Simulation summary

| formula | space group | functional | calculated band gap [eV] | expt. |
|---|---|---|---|---|
| AgPdIrO₄ | Imma | hybrid DFT (HSE06) | 0.51 | - |
| trizinc dicitrate dihydrate | P-1 | hybrid DFT (HSE06) | 6.52 | - |
| AgNi₂Se₃ | P-3m1 | DFT (r2SCAN) | 0.00 | - |
| PtSb | P21/m | DFT (r2SCAN) | 0.00 | PtSb (B8_1, P63/mmc): band gap 0 eV (a metal, no gap) |